Computed values

crystal	symmetry	system	experiment	theory	remark	computed bandgap [eV]
HfTiS4	P-4m2	-	-	DFT (r2SCAN)	-	0.52
ScInN2	P3m1	-	-	hybrid DFT (HSE06)	-	2.51
Ca2ZrTiO6	P4/mmm	-	-	DFT-PBEsol	-	1.64
YAl3N4	Pm-3m	lattice parameters set to YSc3N4 values	-	hybrid DFT (HSE06)	-	1.40
GaAlCO	P3m1	at 5 GPa	-	DFT-PBEsol	-	0.00
GaAlSb2	P3m1	-1.5% (10-10) biaxial strain	-	DFT-PBEsol	-	0.34
gallium selenide (GaSe)	-	ultrathin sheet	-	DFT-PBEsol	-	2.11
ZrSi5N8	Pm	-	-	GFN1-xTB (tight binding)	-	1.58
trigonal tellurium	-	+2% (0001) biaxial strain	unstrained Te (P3121): band gap = 0.33 eV (298 K)	r2SCAN+D3(BJ)	-	0.50
rock-salt lithium chloride	-	-	band gap = 9.5 eV (approximate, exciton absorption not clearly separated, optical absorption)	hybrid DFT (HSE06)	-	7.64
Te4Se5	P1	P1-ordered, unlike-pair fraction 44%	-	DFT-PBE	doubtful: the gap is so narrow that the bands may be crossed or inverted	0.07
Hg4SSe2Te	P3m1	-	-	LAK	-	0.00